Calculated properties

r2SCAN gives MgCu2PbSe4 (I-4) a mass density of 5.635 g/cm3, a mean distance to the closest neighbouring atom of 2.474 Å, a unit-cell parameter a of 5.828 Å, a c lattice constant of 11.70 Å and a Pb-site bond length averaged over the 4 nearest neighbours of 2.731 Å.
r2SCAN predicts that Co3Fe (P6_3/mmc, hexagonal) has a mass density of 8.715 g/cm3, a mean distance to the closest neighbouring atom of 2.465 Å, a unit-cell parameter a of 4.939 Å, a c lattice constant of 4.196 Å and a Fe-site bond length averaged over the 12 nearest neighbours of 2.504 Å.
r2SCAN gives BaCd2Mg5 (Immm, orthorhombic) a mass density of 3.697 g/cm3, a mean distance to the closest neighbouring atom of 2.954 Å, a unit-cell parameter a of 4.581 Å, a cell parameter along the b axis of 8.465 Å, a c lattice constant of 11.20 Å and a Cd-site bond length averaged over the 7 nearest neighbours of 2.939 Å.
r2SCAN predicts that TaZrCo4Mo2 (P-4m2) has a mass density of 10.65 g/cm3, a mean distance to the closest neighbouring atom of 2.587 Å, a unit-cell parameter a of 4.250 Å, a c lattice constant of 6.042 Å and a Zr-site bond length averaged over the 8 nearest neighbours of 2.638 Å.
rev-vdW-DF2 predicts that H3Te2 (P1, triclinic) has a mass density of 4.207 g/cm3, a mean distance to the closest neighbouring atom of 1.701 Å, a unit-cell parameter a of 4.649 Å, a cell parameter along the b axis of 7.045 Å and an avg. 1NN shell distance (Te site) of 1.701 Å.
r2SCAN gives Cs3SnSb3 (Cm) a mass density of 4.606 g/cm3, a mean distance to the closest neighbouring atom of 3.332 Å, a unit-cell parameter a of 19.12 Å, a cell parameter along the b axis of 4.422 Å, a c lattice constant of 7.592 Å and a β (conventional cell) of 97.48 degrees.
r2SCAN predicts that Zr5Ni2Ag (P-4m2) has a mass density of 7.560 g/cm3, a mean distance to the closest neighbouring atom of 2.702 Å, a unit-cell parameter a of 5.264 Å, a c lattice constant of 5.402 Å and an Ag-site bond length averaged over the 2 nearest neighbours of 2.701 Å.
r2SCAN predicts that CuTlSe2 (P-4m2) has a mass density of 6.865 g/cm3, a mean distance to the closest neighbouring atom of 2.493 Å, a unit-cell parameter a of 4.195 Å, a c lattice constant of 5.854 Å and a Se-site bond length averaged over the 4 nearest neighbours of 2.566 Å. Measurements on CuTlSe2 (chalcopyrite, I-42d) find a density of 7.11 g/cm³ (low-temperature form).
r2SCAN gives Hf7Ru (I4/mmm, tetragonal) a mass density of 13.65 g/cm3, a mean distance to the closest neighbouring atom of 2.920 Å, a unit-cell parameter a of 4.837 Å, a c lattice constant of 14.04 Å and an avg. 1NN shell distance (Hf site) of 3.085 Å.
r2SCAN predicts that La5LuAs6 (C2/m) has a mass density of 6.378 g/cm3, a mean distance to the closest neighbouring atom of 3.007 Å, a unit-cell parameter a of 7.493 Å, a cell parameter along the b axis of 12.98 Å, a c lattice constant of 7.493 Å and a β (conventional cell) of 109.5 degrees.
PBEsol gives Au3NbS2Se2 (Cmm2, orthorhombic) a mass density of 7.288 g/cm3, a mean distance to the closest neighbouring atom of 2.433 Å, a c lattice constant of 5.911 Å and an Au-site bond length averaged over the 4 nearest neighbours of 2.522 Å.
r2SCAN+rVV10 gives Ba2BiNbO6 (R3, rhombohedral) a mass density of 6.623 g/cm3, a mean distance to the closest neighbouring atom of 2.158 Å, a unit-cell parameter a of 5.980 Å, a c lattice constant of 16.33 Å and a Ba-site bond length averaged over the 3 nearest neighbours of 2.593 Å.
r2SCAN predicts that CaNNbO2 (I4/mcm, tetragonal) has a mass density of 4.870 g/cm3, a mean distance to the closest neighbouring atom of 2.108 Å, a unit-cell parameter a of 5.474 Å, a c lattice constant of 8.147 Å and a Nb-site bond length averaged over the 6 nearest neighbours of 2.023 Å.
PBEsol predicts that Ni4Pd5 (I4/mmm, tetragonal) has a mass density of 11.01 g/cm3, a mean distance to the closest neighbouring atom of 2.590 Å, a unit-cell parameter a of 7.966 Å, a c lattice constant of 3.647 Å and a Pd-site bond length averaged over the 12 nearest neighbours of 2.638 Å.
PBEsol predicts that Co3Ga (Pm-3m, cubic) (+2% isotropic strain within the (001) plane) has a mass density of 9.240 g/cm3, a mean distance to the closest neighbouring atom of 2.481 Å, a shortest Ga–neighbor distance in the first coordination shell of 2.481 Å, a maximum distance from Ga to its first-shell neighbors of 2.549 Å and a (001) out-of-plane strain of -3.517 %.
PBEsol gives Cd4Hg6S3Se6Te (Pm, monoclinic) a mass density of 6.931 g/cm3, a mean distance to the closest neighbouring atom of 2.609 Å, a unit-cell parameter a of 7.456 Å, a cell parameter along the b axis of 4.303 Å, a c lattice constant of 17.73 Å and a β (conventional cell) of 98.05 degrees.
rVV10 predicts that SmS2 (P4/nmm) has a mass density of 5.525 g/cm3, a mean distance to the closest neighbouring atom of 2.840 Å, a unit-cell parameter a of 3.941 Å, a c lattice constant of 8.298 Å and a smallest separation between any samarium atom and another atom of 2.866 Å. In experiments on SmS2 (cubic), the density is 5.66 g/cm³.
r2SCAN predicts that Ta2Ti2W3 (R-3m, rhombohedral) has a mass density of 14.50 g/cm3, a mean distance to the closest neighbouring atom of 2.719 Å, a unit-cell parameter a of 4.563 Å, a c lattice constant of 19.23 Å and a Ti-site bond length averaged over the 8 nearest neighbours of 2.787 Å.
rVV10 predicts that SSe9Sn4Ti (P3m1, trigonal) has a mass density of 5.398 g/cm3, a mean distance to the closest neighbouring atom of 2.722 Å, a unit-cell parameter a of 3.854 Å, a c lattice constant of 30.27 Å and a Sn-site bond length averaged over the 6 nearest neighbours of 2.761 Å.
r2SCAN predicts that CNVZr (P4mm, tetragonal) has a mass density of 6.401 g/cm3, a mean distance to the closest neighbouring atom of 2.084 Å, a unit-cell parameter a of 3.140 Å, a c lattice constant of 8.852 Å and a V-site bond length averaged over the 6 nearest neighbours of 2.189 Å.
r2SCAN gives CuLa2Pd3Si4 (P-4m2, tetragonal) a mass density of 7.087 g/cm3, a mean distance to the closest neighbouring atom of 2.621 Å, a unit-cell parameter a of 4.257 Å, a c lattice constant of 9.997 Å and an avg. 1NN shell distance (Si site) of 2.470 Å.
r2SCAN predicts that MoO5Ta (P4/nmm, tetragonal) has a mass density of 6.083 g/cm3, a mean distance to the closest neighbouring atom of 1.822 Å, a unit-cell parameter a of 7.028 Å, a c lattice constant of 3.945 Å and an avg. 1NN shell distance (Ta site) of 1.869 Å.
r2SCAN predicts that Ag2FeS4Tl (I-4, tetragonal) has a mass density of 5.388 g/cm3, a mean distance to the closest neighbouring atom of 2.377 Å, a unit-cell parameter a of 5.800 Å, a c lattice constant of 11.07 Å and a Fe-site bond length averaged over the 4 nearest neighbours of 2.274 Å.
HSE06 predicts that Mg2YSbO6 (R3) has a mass density of 5.069 g/cm3, a mean distance to the closest neighbouring atom of 2.023 Å, a unit-cell parameter a of 5.304 Å, a c lattice constant of 14.33 Å and a Sb-site bond length averaged over the 6 nearest neighbours of 1.997 Å.
rev-vdW-DF2 gives Br2GeY2 (P-3m1, trigonal) a mass density of 4.763 g/cm3, a mean distance to the closest neighbouring atom of 2.892 Å, a unit-cell parameter a of 4.103 Å, a c lattice constant of 9.811 Å and an Y-site bond length averaged over the 6 nearest neighbours of 2.901 Å.
r2SCAN predicts that Nb2SSe (Cm, monoclinic) has a mass density of 7.344 g/cm3, a mean distance to the closest neighbouring atom of 2.545 Å, a unit-cell parameter a of 6.727 Å, a cell parameter along the b axis of 6.806 Å, a c lattice constant of 12.20 Å and a β (conventional cell) of 106.0 degrees.
rVV10 predicts that C2H14F4O5SeZr (P-1, triclinic) has a mass density of 2.330 g/cm3, a mean distance to the closest neighbouring atom of 1.218 Å, a unit-cell parameter a of 7.256 Å, a cell parameter along the b axis of 8.354 Å, a c lattice constant of 9.314 Å and an avg. 1NN shell distance (Se site) of 1.757 Å.
r2SCAN predicts that AlGaOSc6 (P4/nmm, tetragonal) has a mass density of 3.745 g/cm3, a mean distance to the closest neighbouring atom of 2.385 Å, a unit-cell parameter a of 6.210 Å and a c lattice constant of 8.793 Å.
PBEsol gives LuPdSn2 (P4/nmm, tetragonal) a mass density of 10.01 g/cm3, a mean distance to the closest neighbouring atom of 2.893 Å, a unit-cell parameter a of 4.361 Å, a c lattice constant of 9.047 Å and a Lu-site bond length averaged over the 12 nearest neighbours of 3.134 Å.
PBEsol gives Hf4Ta3 (I4/mmm, tetragonal) a mass density of 15.12 g/cm3, a mean distance to the closest neighbouring atom of 2.939 Å, a unit-cell parameter a of 3.572 Å, a c lattice constant of 21.63 Å and a Hf-site bond length averaged over the 8 nearest neighbours of 2.973 Å.
r2SCAN predicts that Co2InAg3Al4 (Amm2) has a mass density of 7.324 g/cm3, a mean distance to the closest neighbouring atom of 2.598 Å, a unit-cell parameter a of 4.082 Å, a cell parameter along the b axis of 4.080 Å, a c lattice constant of 18.09 Å and an Al-site bond length averaged over the 13 nearest neighbours of 2.740 Å.
r2SCAN predicts that AlBaCu2S4 (I-42m, tetragonal) has a mass density of 4.154 g/cm3, a mean distance to the closest neighbouring atom of 2.393 Å, a unit-cell parameter a of 6.395 Å, a c lattice constant of 8.205 Å and an Al-site bond length averaged over the 4 nearest neighbours of 2.253 Å.